## ScPd2Zn3 (P6/mmm)
PET-MAD-S 1.6 (machine-learned potential) results
formation enthalpy: -0.60 eV per atom

## hexagonal CoGeTi (P6̄2m), under biaxial strain of +2.4% in the (0001) plane
PET-OMat-S (machine-learned potential) results
remark: without LO-TO splitting
highest phonon wavenumber at q = 0 (without LO–TO splitting): 291 cm⁻¹

## tetragonal GeNiTi (P4/nmm)
r2SCAN meta-GGA results
remark: doubtful
phonon-limited basal-plane resistivity at room temperature: 40.07 micro-ohm cm
300 K lattice-scattering resistivity along c: 50.62 micro-ohm cm
electron-phonon coupling strength λ: 0.145
average distance an electron travels between collisions at room temperature: 8.765 nm

## orthorhombic Cu₂Ru (Cmcm)
r²SCAN-L results
atomic volume: 12.7 A^3/atom